Within r2SCAN, Pd5Ag in P4/mmm is found to have a resistivity times mean free path, ρλ (along c) of 13.64 10⁻¹⁶ Ω m². Within HSE06, Al2NP in Cm (uniaxially strained by -1% along [100]) is found to have a theoretical smallest direct gap of 1.001 eV. KYTe2 in P-3m1 was studied in PBEsol, where its elastic constant C13 equals 16.34 GPa, its elastic constant C33 equals 56.21 GPa, its elastic constant C44 equals 17.12 GPa, its Poisson's ratio (Hill average) equals 0.257, its longitudinal speed of sound in a polycrystal equals 3.412 km/s and its transverse speed of sound in a polycrystal equals 1.951 km/s. Within r2SCAN, BaHOAt in C2/m is found to have a hole mass (harmonic mean over directions) of 1.239 m_e and a highest zone-centre vibration of the computed cell of 3762 cm⁻¹. Within sX-LDA, TiMo3S2Se6 in P3m1 is found to have a density of states within about 0.4 eV of the Fermi level of 0.087 states/eV per atom. Within HISS, CaMgTi4O8 in Amm2 (remark: doubtful) is found to have a theoretical band gap of 1.46 eV. Within r2SCAN, La4GaPS2 in P2/m (fixed Y4GaPS2 cell) is found to have an electron-phonon coupling constant λ of 0.256 and an electrons' mean free path at 300 K of 8.380 nm. Within LDA, Ru2B3 in P63/mmc is found to have a formation energy of -0.35 eV/atom. Bi2Te2O7 in C2/m was studied in r2SCAN, where its volume equals 16.8 Å³/atom. Within SevenNet-l3i5 (machine-learned potential), KAgCdS2 in P2/c (remark: without LO-TO splitting) is found to have a highest zone-center phonon frequency of 322 cm-1. Within SevenNet-l3i5 (machine-learned potential), SrPdO3 in P6322 is found to have a formation energy of -1.39 eV/atom. Within PBEsol, CZTS in I-4 (uniaxially strained by -4.5% along [001]) is found to have an energy relative to the unstrained cell of 6.252 meV/atom and a uniaxial stress, positive in tension of -2.168 GPa. CdZn3Hg2S5Se in Cm ((001) plane strained biaxially by +2.4%) was studied in r2SCAN (remark: without LO-TO splitting), where its highest zone-center phonon frequency equals 309 cm-1. LaYSn2 in P4/mmm was studied in HISS, where its density of states within about 0.2 eV of the Fermi level equals 0.671 states/eV per atom, its elastic constant C11 equals 66.00 GPa, its elastic constant C12 equals 78.88 GPa, its elastic constant C13 equals 33.00 GPa, its elastic constant C33 equals 116.9 GPa and its elastic constant C44 equals 9.18 GPa. CuPO2 in I-42d was studied in LDA, where its density of states within about 0.2 eV of the Fermi level equals 0.353 states/eV per atom. TiGeO4 in Cmmm (uniaxially strained by -1.5% along [001]) was studied in r2SCAN (remark: without LO-TO splitting), where its highest zone-center phonon frequency equals 829 cm-1.